Calculated properties

With HSE06 ΔSCF on r2SCAN+rVV10 geometries, we obtain for a surface Zr atom (bonded to 2 H and 6 O; 1.7 Å below the adsorbate-free surface's top heavy atom) beside intact adsorbed SiH3(NiPr2) on ZrO₂(1̄11) (monoclinic, hydroxylated, bridging OH at 4.5 nm⁻²) (adsorbate coverage of 0.75 per nm²) (remark: its lab check passed, but had no case like this; its calibration, in a metal, may not carry over; a bond of the surface opens; less sure for a transition metal in a compound) an EB(Zr 3d5/2) (adsorbate-free surface E_vac = 0, calibrated to one experimental line) of 185.62 eV.